DFT results

- Zr$_{2}$Mg$_{3}$(10-11) slab (R-3m, #166), 11.0 Å film: PET-MAD-S 1.6 (machine-learned potential) surface energy 1.20 J/m^2
- Sn$_{4}$CaSe$_{5}$ (Immm, #71), bismuth-for-tin substitution (BiSn) (site 2 of 2), 1 in 12: HSE06 (remark: doubtful: the k-points may have missed a band edge, or a crossing of bands) calculated maximum bandgap in the neighbourhood of the Fermi energy 0.472 eV
- Al$_{5}$InAs$_{6}$ (P-4m2, #115): LDA calculated maximum bandgap in the neighbourhood of the Fermi energy 1.221 eV, calculated gap between the highest occupied and lowest unoccupied levels 1.221 eV
- PbHg3Se4 (I-42m): PBEsol (remark: doubtful) c 12.55 Å
- Mg5Ag6Al (C2/m), neutral Mg-on-Ag antisite (next to 6 Ag, 2 Al and 6 Mg), 24-atom cell: r²SCAN maximum host-atom displacement 0.121 Å
- Au$_{2}$Ni$_{7}$ (P-31m, #162), iron-for-nickel substitution (FeNi) (next to 6 Au and 6 Ni), 1 in 21: PET-OMat-S (machine-learned potential) energy of substitution -0.12 eV
- NaGaO2 (I-42d), (110) surface, 3.7 Å film: PBEsol ionisation energy 5.49 eV
- SrAuSbSe3 (P21/m), (010) surface, 4.0 Å film: r²SCAN (remark: doubtful) density of states within about 0.2 eV of the Fermi energy 0.187 states/eV per atom
- Al$_{4}$NP$_{3}$(11-20) slab (R3m, #160), 5.5 Å film: r²SCAN ionisation energy 5.60 eV
- GaMg$_{3}$(0001) slab (R-3m, #166), 9.9 Å film: MS-B86bl (remark: doubtful: the k-mesh, or the interpolation on it, may be too coarse) WF 3.63 eV
- Ga$_{2}$Ni$_{4}$YLa (P-6m2, #187): r²SCAN lattice parameter along the a axis 4.136 Å, c 9.338 Å
- ZrHf$_{2}$Sc$_{8}$ (P-1, #2), titanium-for-scandium substitution (TiSc) (next to 2 Hf, 9 Sc and 1 Zr), 1 in 24: r²SCAN energy of substitution 0.26 eV
- IrRu$_{2}$O$_{6}$, (0001) slab, about 8 Å thick ({111} on the underlying cubic axes), with Se for the outermost O: HSE06 net spin moment 0.33 μB/atom
- PtRb$_{3}$O$_{4}$ (I4/mmm, #139), neutral vacant rubidium site (VRb) (4-fold site), 32-atom cell, from the pure elements: r2SCAN+D3(BJ) E$_{form}$ 3.33 eV
- VRb$_{2}$As$_{2}$ (Ibam, #72), bismuth-for-vanadium substitution (Bi$_{\mathrm{V}}$), 1 in 6: HISS (remark: doubtful) calculated maximum bandgap in the neighbourhood of the Fermi energy 0.737 eV
- GdKTe$_{4}$(100) slab (P4/nbm, #125), 13.5 Å film: r²SCAN ionisation energy 4.92 eV
- AlIn$_{4}$N$_{3}$P$_{2}$ (R3m, #160): PET-OMat-S (machine-learned potential) heat of formation -0.07 eV atom⁻¹
- β-SrCN2 (R-3m), (10-10) surface, 4.6 Å film: r²SCAN calculated bandgap 2.22 eV
- Al$_{3}$Zn$_{3}$AsP$_{2}$S$_{3}$ (Cm, #8): PET-OMat-S (machine-learned potential) polycrystalline shear wave velocity 3.417 km/s, Debye characteristic temperature from elastic data 410.2 K
- Ag$_{2}$AuPt(010) slab (C2/m, #12), 8.5 Å film: r²SCAN WF 4.62 eV
- PdSr$_{2}$Ba$_{3}$ (Immm, #71): r²SCAN density of states within about 0.2 eV of the Fermi energy 0.957 states/eV per atom
- Ag$_{2}$BaGeS$_{4}$ (I222, #23), neutral vacant sulfur site (VS), 32-atom cell: HSE06 calculated maximum bandgap in the neighbourhood of the Fermi energy 2.016 eV, calculated gap between the highest occupied and lowest unoccupied levels 2.016 eV [lab value: undoped Ag2BaGeS4 (tetragonal, I-42m): band gap 2.02 eV]
- InCuAuPt (I-4m2, #119): LDA density of states within about 0.4 eV of the Fermi energy 0.312 states/eV per atom
- VZr$_{4}$CN$_{4}$ (P1, #1), neutral vacant nitrogen site (Va$_{\mathrm{N}}$) (site 4 of 4), 30-atom cell: LDA density of states within about 0.4 eV of the Fermi energy 0.423 states/eV per atom
- AuIrTi, (100) slab, about 13 Å thick (on the ordered crystal's own axes), with Pt for the outermost Au: HSE06 calculated bandgap 0.00 eV
- TaW2MoP4 (P-6m2), (11-20) surface, 4.8 Å film: HISS calculated bandgap 0.00 eV
- Ir$_{4}$As$_{4}$Te$_{3}$Se (R3, #146): HLE16 electron effective mass m* 0.33 m0
- BaNiO2 (Cmcm): r2SCAN+rVV10 calculated minimum vertical band gap 0.785 eV
- In3GaP4 (Pm), Ru substituting for Ga, 1 in 4: r²SCAN lattice parameter along the a axis 6.682 Å, lattice constant b 4.108 Å, c 7.040 Å, average distance from the dopant site to its 4 nearest neighbors 2.303 Å, volume change per atom -0.662 %
- PtSn$_{2}$Se$_{6}$ (P-31m, #162): optB88-vdW wavenumber of the lowest-lying optical phonon at the Brillouin zone centre (negative if imaginary) 51.50 1/cm
- KSbSSe (Cm): PBEsol volume 27.1 Å3/atom
- Hf3Zr3TiN7 (I4mm): HISS density of states within about 0.4 eV of the Fermi energy 0.277 states/eV per atom